Simulation summary

According to PBE+D3, Zn₂SnGeO₆ (R3) has a computed band gap of 1.20 eV.
According to DFT (PBEsol), VFe₂Be (Fm-3m) has a computed band gap of 0.00 eV.
At the DFT-LDA level, CoAl3 (P4/mmm) shows an elastic constant C13 of 65.25 GPa, an elastic constant C33 of 168.3 GPa, an elastic constant C44 of 7.53 GPa and a Poisson's ratio (Hill average) of 0.371.
At the DFT (PBE) level, RuFe₃Si₄ (R3) (under biaxial strain of +0.5% in the (0001) plane) shows a volume of 11.7 Å³/atom.